Calculated properties

Compound & Symmetry & Functional & Result \\
\hline
BaTiF6 & Fm-3m & DFT-LDA & G_H 16.69 GPa; isotropic Young's modulus in the Voigt–Reuss–Hill (VRH) scheme 45.77 GPa; C11 157.1 GPa; C12 10.13 GPa; C44 1.78 GPa \\
La4Pd3O8 & I4/mmm & MACE-MPA-0 (machine-learned potential) & G_H 29.14 GPa; isotropic Young's modulus in the Voigt–Reuss–Hill (VRH) scheme 81.12 GPa; C11 254.5 GPa; C12 148.0 GPa; C13 57.68 GPa; C33 159.5 GPa \\
LiGeP & R3m & PET-OMat-S (machine-learned potential) & G_H 32.85 GPa; isotropic Young's modulus in the Voigt–Reuss–Hill (VRH) scheme 74.93 GPa; C11 112.2 GPa; C12 18.55 GPa; C13 6.53 GPa; C33 51.05 GPa \\
Hf2ZrTiN4 & P-6m2 & PET-MAD-S 1.6 (machine-learned potential) & G_H 178.2 GPa; isotropic Young's modulus in the Voigt–Reuss–Hill (VRH) scheme 426.0 GPa; C11 483.6 GPa; C12 99.01 GPa; C13 96.36 GPa; C33 549.4 GPa \\
GaAl4As5 & Imm2 & GFN1-xTB (tight binding) & G_H 28.23 GPa; isotropic Young's modulus in the Voigt–Reuss–Hill (VRH) scheme 73.92 GPa; isotropic Poisson ratio (VRH) 0.309; H_V (empirical estimate) 4.263 GPa; speed of sound (longitudinal, polycrystalline) 4.968 km s⁻¹; aggregate shear-wave velocity V_S 2.610 km s⁻¹ \\
Ge3Pb2C3 & Fmm2 & MACE-MPA-0 (machine-learned potential) & G_H 31.39 GPa; isotropic Young's modulus in the Voigt–Reuss–Hill (VRH) scheme 83.59 GPa; isotropic Poisson ratio (VRH) 0.332; speed of sound (longitudinal, polycrystalline) 3.944 km s⁻¹; aggregate shear-wave velocity V_S 1.979 km s⁻¹; Θ_D (elastic) 255.5 K \\
SrIrZn2 & R3m & PET-OMat-S (machine-learned potential) & G_H 21.84 GPa; isotropic Young's modulus in the Voigt–Reuss–Hill (VRH) scheme 57.57 GPa; C11 118.7 GPa; C12 66.57 GPa; C13 17.28 GPa; C33 70.88 GPa \\
In2AlGaSe6 & P1 & PET-OMat-S (machine-learned potential) & G_H 14.77 GPa; isotropic Young's modulus in the Voigt–Reuss–Hill (VRH) scheme 36.03 GPa; highest phonon frequency at q = 0 for the cell used in the calculation 387.1 cm^-1; energy of mixing ΔE_mix (reference states: InAlSe3 and InGaSe3, both in space group Cc) 0.321 meV/atom; isotropic Poisson ratio (VRH) 0.219; speed of sound (longitudinal, polycrystalline) 2.985 km s⁻¹ \\